Computed values

Task: estimate the PBE0-D3(BJ) result for the gas-phase reaction AgCl(N2) → AgCl + N2 (remark: not checked against measurements).
Answer: BDE at 298 K 51.9 kJ mol⁻¹ and reaction entropy at 298 K and 1 bar 128 J/(mol K)

Q: What does ωB97M-V//PBE0-D3(BJ) give for the gas-phase reaction Rh(MeCp)(C2H4)2 → Rh(C2H4)2 + MeCp (remark: not checked against measurements; unsure, as CCSD(T) disagrees)?
A: The BDE at 298 K is 322.9 kJ mol⁻¹, the reaction Gibbs energy, Δ_rG, at T = 298 K and p = 1 bar is 261 kJ mol⁻¹, the reaction Gibbs energy, Δ_rG, at T = 500 K and p = 1 bar is 218 kJ mol⁻¹ and the reaction Gibbs energy, Δ_rG, at T = 700 K and p = 1 bar is 176 kJ mol⁻¹.

Q: What does PBE0-D3(BJ) give for the gas-phase reaction GaCl2(OSiH3) → GaCl(OSiH3) + Cl (remark: not checked against measurements)?
A: The BDE at 298 K is 401.2 kJ mol⁻¹ and the reaction entropy at 298 K and 1 bar is 133 J/(mol K).

Q: What does CCSD(T)//PBE0-D3(BJ) give for the gas-phase reaction TaCl3(OiPr)2 → TaCl3(OiPr) + OiPr (remark: not checked against measurements)?
A: The BDE at 298 K is 430.2 kJ mol⁻¹.